## clean NiSi(010) (Pnma setting, b the shortest axis), surface Ni atom (bonded to 4 Si, and to S of the adsorbate; level with the adsorbate-free surface's top heavy atom) beside adsorbed atomic S, coverage 0.89 × 10¹⁴ cm⁻²
r²SCAN ΔSCF on r²SCAN+rVV10 geometries results
remark: its lab check passed, but had no case like this; the thin slab distorts; the surface is metastable, as it has a lower form; a bond of the surface opens
core-level Ni 2p3/2 binding-energy shift (relative to the substrate's own line): -0.74 eV
initial-state part of the Ni 2p3/2 shift (relative to the substrate's own line): -0.70 eV
final-state (screening) part of the Ni 2p3/2 shift (relative to the substrate's own line): -0.04 eV